Simulation summary

formula, symmetry, functional, result
O8SnTi3, "P2, No. 3", DFT (r2SCAN), "root mean square displacement (RMSD) of Ti along the crystallographic a axis at 298 K 0.066 angstrom; RMS atomic displacement (Ti, b axis, 298 K) 0.065 angstrom; rms displacement of Ti along c at 298 K 0.063 angstrom; root mean square displacement (RMSD) of Sn along the crystallographic a axis at 298 K 0.057 angstrom; RMS atomic displacement (Sn, b axis, 298 K) 0.059 angstrom; rms displacement of Sn along c at 298 K 0.055 angstrom"
FeIrO6Sc, "P-31c, No. 163", r²SCAN+U, rms displacement of O along c at 298 K 0.075 angstrom; rms vibrational amplitude of oxygen in a direction perpendicular to c at 298 K 0.071 angstrom
LaMgSn2, "I-42m, No. 121", DFT (r2SCAN), rms displacement of La along c at 298 K 0.083 angstrom; rms vibrational amplitude of lanthanum in a direction perpendicular to c at 298 K 0.092 angstrom; rms displacement of Mg along c at 298 K 0.153 angstrom; rms vibrational amplitude of magnesium in a direction perpendicular to c at 298 K 0.134 angstrom; rms displacement of Sn along c at 298 K 0.103 angstrom; rms vibrational amplitude of tin in a direction perpendicular to c at 298 K 0.104 angstrom
O24P6Sb3V, "P1, No. 1", r²SCAN+U, "root mean square displacement (RMSD) of P along the crystallographic a axis at 298 K 0.066 angstrom; RMS atomic displacement (P, b axis, 298 K) 0.066 angstrom; rms displacement of P along c at 298 K 0.069 angstrom; root mean square displacement (RMSD) of O along the crystallographic a axis at 298 K 0.097 angstrom; RMS atomic displacement (O, b axis, 298 K) 0.098 angstrom; rms displacement of O along c at 298 K 0.103 angstrom"
CaS8SrY4, "R3m, No. 160", r²SCAN+rVV10, rms displacement of Sr along c at 298 K 0.099 angstrom; rms vibrational amplitude of strontium in a direction perpendicular to c at 298 K 0.127 angstrom; rms displacement of Ca along c at 298 K 0.115 angstrom; rms vibrational amplitude of calcium in a direction perpendicular to c at 298 K 0.113 angstrom; rms displacement of Y along c at 298 K 0.111 angstrom; rms vibrational amplitude of yttrium in a direction perpendicular to c at 298 K 0.102 angstrom
C4KLaN8Si, "P21212, No. 18", DFT (r2SCAN), "root mean square displacement (RMSD) of K along the crystallographic a axis at 298 K 0.132 angstrom; RMS atomic displacement (K, b axis, 298 K) 0.183 angstrom; rms displacement of K along c at 298 K 0.215 angstrom; root mean square displacement (RMSD) of La along the crystallographic a axis at 298 K 0.098 angstrom; RMS atomic displacement (La, b axis, 298 K) 0.078 angstrom; rms displacement of La along c at 298 K 0.085 angstrom"
AlBaGaSe4, "P4/nbm, No. 125", r²SCAN+rVV10, rms displacement of Se along c at 298 K 0.102 angstrom; rms vibrational amplitude of selenium in a direction perpendicular to c at 298 K 0.114 angstrom
S4V2Zn, "Ima2, No. 46", DFT (r2SCAN), "root mean square displacement (RMSD) of Zn along the crystallographic a axis at 298 K 0.088 angstrom; RMS atomic displacement (Zn, b axis, 298 K) 0.091 angstrom; rms displacement of Zn along c at 298 K 0.088 angstrom; root mean square displacement (RMSD) of V along the crystallographic a axis at 298 K 0.077 angstrom; RMS atomic displacement (V, b axis, 298 K) 0.079 angstrom; rms displacement of V along c at 298 K 0.075 angstrom"
Li2SO4·H2O, P21, DFT (r2SCAN), "root mean square displacement (RMSD) of S along the crystallographic a axis at 298 K 0.104 angstrom; RMS atomic displacement (S, b axis, 298 K) 0.099 angstrom; rms displacement of S along c at 298 K 0.094 angstrom; root mean square displacement (RMSD) of O along the crystallographic a axis at 298 K 0.135 angstrom; RMS atomic displacement (O, b axis, 298 K) 0.137 angstrom; rms displacement of O along c at 298 K 0.133 angstrom"
Mn2SnO4 (manganese orthostannate), "Imma, No. 74", r²SCAN+U, "root mean square displacement (RMSD) of Mn along the crystallographic a axis at 298 K 0.083 angstrom; RMS atomic displacement (Mn, b axis, 298 K) 0.080 angstrom; rms displacement of Mn along c at 298 K 0.081 angstrom; root mean square displacement (RMSD) of Sn along the crystallographic a axis at 298 K 0.071 angstrom; RMS atomic displacement (Sn, b axis, 298 K) 0.057 angstrom; rms displacement of Sn along c at 298 K 0.064 angstrom"
monoclinic copper germanium sulphide, -, DFT (r2SCAN), "root mean square displacement (RMSD) of Cu along the crystallographic a axis at 298 K 0.120 angstrom; RMS atomic displacement (Cu, b axis, 298 K) 0.118 angstrom; rms displacement of Cu along c at 298 K 0.120 angstrom; root mean square displacement (RMSD) of Ge along the crystallographic a axis at 298 K 0.085 angstrom; RMS atomic displacement (Ge, b axis, 298 K) 0.086 angstrom; rms displacement of Ge along c at 298 K 0.088 angstrom"
ScGa2AlO6, C2/c, DFT (r2SCAN), "root mean square displacement (RMSD) of Sc along the crystallographic a axis at 298 K 0.081 angstrom; RMS atomic displacement (Sc, b axis, 298 K) 0.059 angstrom; rms displacement of Sc along c at 298 K 0.058 angstrom; root mean square displacement (RMSD) of Ga along the crystallographic a axis at 298 K 0.063 angstrom; RMS atomic displacement (Ga, b axis, 298 K) 0.066 angstrom; rms displacement of Ga along c at 298 K 0.060 angstrom"